{"compound": "adsorbate-free amorphous InGaZnO₄", "system": "band of the antisymmetric C-H stretch of CH3 bonded to Ga (2 modes per cell) at the reacting site after the step AlMe2* → AlMe* + Me* (earlier: AlMe3 monomer dissociates at its bond to Me), A_cell = 1.2 nm²", "method": "GGA-PBEsol", "remark": "such values missed their lab check in r2SCAN+rVV10; one small patch, and a learned potential made the glass; the product may have lower forms", "intensity-weighted ⟨ν̃_harm⟩ [cm^-1]": 3063}
{"compound": "step CH₃OH* + Cl* → CH₃O* + HCl* on Rh(211) with a preadsorbed Cl coverage of 5.6 nm⁻²", "system": "lateral cell area: 1.07 nm²", "method": "optB88-vdW//rev-vdW-DF2", "remark": "the same calculation in rev-vdW-DF2 missed its lab check on clean surfaces' barriers; the clean surface's value is doubtful", "transition-state destabilisation relative to the clean surface, both energies referenced to the gas (positive = less stable) [eV]": 0.71}
{"compound": "the reaction CH3OH* → CH3* + OH* on Mo(110) precovered with 2.7 CH2CHCH2 per nm²", "system": "1.12 nm² cell", "method": "harmonic transition-state theory on r2SCAN+rVV10//rev-vdW-DF2", "remark": "the same calculation in rev-vdW-DF2 missed its lab check on clean surfaces' barriers; only an estimate, as no saddle converged", "log10 of the forward rate coefficient in s⁻¹ at 200 °C": 7.1, "log10 of the forward rate coefficient in s⁻¹ at 300 °C": 8.4, "log10 of the forward rate coefficient in s⁻¹ at 400 °C": 9.3, "log10 of the site-normalized backward rate constant in s⁻¹ at unit coverages, 300 °C": -9.0}
{"compound": "HfZrO4", "space_group": "Pc", "system": "Ag on Hf's site, net spin 1 μB at charge 0 and 0 μB at charge -1", "method": "DD-r2SCAN", "remark": "the host also self-traps holes; such barriers missed their lab check, and real ones can be far lower", "ΔE_b for h⁺ capture (Marcus), initial charge state -1 [eV]": 0.03}
{"compound": "amorphous In-Ga-Zn oxide (In:Ga:Zn = 1:1:2)", "system": "O atom (bonded to 2 Ga and 1 Zn; 3.64 Å from the defect) at an O vacancy (charge +2; the missing O was bonded to 1 Ga and 3 Zn; nearest metals Zn at 1.7 Å, Zn at 2.4 Å, Ga at 2.4 Å, Zn at 3.0 Å and Ga at 3.3 Å)", "method": "LAK on r2SCAN geometries", "remark": "such values missed their lab check; a learned potential made the glass; includes a lasting rearrangement of the glass", "¹⁷O QCC (C_Q) [MHz]": -3.23}
{"compound": "bixbyite In₂O₃", "system": "Zn(In)–Ga(In) pair, charge 0, spin 1/2, on the In site with 6 O at a mean 2.18 Å and the In site with 6 O at a mean 2.19 Å, about C1 symmetry, nucleus: In with 6 O at 2.13 to 2.21 Å, 2.21 Å from the atom with the most spin", "method": "DD-PBE0 on HSE06 geometries", "remark": "a lower, rearranged state exists; the isotropic part lacks core polarization", "indium-115 isotropic HFC constant [MHz]": -103, "anisotropic ¹¹⁵In hyperfine interaction constant b (A∥ = a + 2b) [MHz]": -2.89}
{"compound": "amorphous ternary oxide containing indium and zinc in a mole ratio of 5 to 1", "system": "In atom (bonded to 5 O; to 6 O without the defect; 3.47 Å from the defect) at an O vacancy (charge +2; the missing O was bonded to 4 In; nearest metals In at 2.3 Å, In at 2.7 Å, In at 2.7 Å, In at 2.9 Å and In at 3.5 Å)", "method": "LAK on r2SCAN geometries", "remark": "such values missed their lab check, which had only other elements; a learned potential made the glass; includes a lasting rearrangement of the glass; the sign means little, as η is near 1", "C_Q(¹¹⁵In) [MHz]": 258}
{"compound": "α-cristobalite SiO₂(101) slab bearing 4.9 single silanols (≡Si-OH) per square nanometer of surface", "system": "band of the Si-O stretch of OH bonded to Si (mixed with the motion of the slab's own bonds; the higher in wavenumber of 2 such; 2 modes per cell) at the reacting site after the step O-H* + HfCl4 → O-HfCl3* + HCl, A_cell = 1.6 nm²", "method": "r2SCAN+rVV10", "remark": "the product may have lower forms", "mean bond length ⟨r⟩ of the stretching bonds [angstrom]": 1.615, "Cartesian interatomic force constant along the bond [eV/Å²]": 28.7, "relative contribution of the named vibration to the band [%]": 71}
{"compound": "baddeleyite (ZrO₂)", "system": "N(O)–Hf(Zr) pair, charge -1, on the O site with 4 Zr at 2.15 to 2.27 Å, atom: N with 3 Zr at 2.12 to 2.19 Å, 1 Hf at 2.18 Å and 4 O at 2.60 to 2.72 Å, part of the defect", "method": "PBEsol ΔSCF on r2SCAN geometries", "remark": "such values missed their lab check", "ΔE_B(N 1s) relative to N_O (q = -1) [eV]": -0.01}
{"compound": "initially bare AlN(10-10), after adsorbing 8.6 Cl per nm²", "system": "removal of one surface atom as AlCl3(g), 0.93 nm² cell", "method": "r2SCAN+rVV10", "remark": "not checked against measurements; a rebuilt layer, which a real surface needn't reach; an upper bound", "ΔE_removal at the most favorable site found, with any ligands drawn from the surface [eV]": 3.70}
{"compound": "orthorhombic Sb₂Se₃", "space_group": "Pnma", "system": "Ag(Sb) center, at the 4c position, 6 × Se at ⟨d⟩ = 2.95 Å, under the growth limit most favourable to the dopant (Δμ_Ag = -0.16 eV, Δμ_Sb = -0.65 eV, zero = pure element)", "method": "r2SCAN+rVV10 with HSE06 band edges", "remark": "a lower state may be missing; the defect may not keep this charge in a larger cell; not checked against measurements", "E_f(q = -4, E_F = E_VBM) [eV]": 4.85}
{"compound": "SiHCl₃ at Si-terminated WSi₂(112) (tetragonal polymorph) precovered by 4.0 N(CH₃)₂ per nm²", "system": "lateral cell area: 1.24 nm²", "method": "rev-vdW-DF2", "remark": "this method missed its lab check on clean surfaces", "adsorption energy, with more negative values meaning stronger binding [eV]": -0.36, "adsorption energy difference from the bare surface (positive if weaker) [eV]": 0.03}